r²SCAN gives a (170) slab of GdPtZn₂ (space group Cmcm) a surface formation energy of 1.24 J/m^2.
r²SCAN gives a (100) slab of CeNiPb (space group F4̄3m) (treated as non-magnetic) a surface formation energy of 1.10 J/m^2.